Formula  Symmetry  Theory  Result  observed
C16 Zr2Ni  I4/mcm  DFT-r2SCAN  theoretical density 7.29 g/cm^3; atomization energy per atom 5.65 eV/atom; DOS at EF 0.945 per eV per atom  density = 7.234 g/cm³ (single crystal, 293 K)
Ti2Ga2N  #8  DFT-r2SCAN  theoretical density 6.13 g/cm^3; DOS at EF 0.33 per eV per atom  -
Y4ZrSi  Cmcm  DFT-r2SCAN  theoretical density 4.68 g/cm^3; energy above the lowest-energy combination of other phases 51 meV/atom; atomization energy per atom 4.80 eV/atom; DOS at EF 0.86 per eV per atom  -
YSi2N3  #46  DFT-r2SCAN  theoretical density 4.07 g/cm^3; energy above the lowest-energy combination of other phases 76 meV/atom; atomization energy per atom 6.01 eV/atom  -